DFT results

Q: What does r2SCAN give for VNb2Ti2B6 (Cmmm, orthorhombic)?
A: The Nb NQCC (absolute value) is 27.7 MHz, the highest nuclear quadrupole resonance frequency of niobium is 4.60 MHz, the principal component of the electric field gradient at the vanadium site is -4.76 ×10²¹ V/m², the asymmetry parameter of the electric field gradient at V is 0.76, the V NQCC (absolute value) is 5.98 MHz and the highest nuclear quadrupole resonance frequency of vanadium is 1.20 MHz.